compound; space group; functional; ΔEf(RPA) − ΔEf(DFT) [eV atom⁻¹]
NaN3; #12; derived from our DFT code (r²SCAN) and from the RPA on formation and cohesion (on PBEsol's orbitals); 0.17
CsVN2; #227; derived from VASP (r²SCAN) and from the RPA on formation and cohesion (on r²SCAN's orbitals); 0.24
La3SnC; Pm-3m; derived from VASP (BEEF-vdW) and from the RPA on formation and cohesion (on PBEsol's orbitals); -0.02
NaCl-type LaAs; -; derived from VASP (BEEF-vdW) and from the RPA on formation and cohesion (on PBEsol's orbitals); -0.09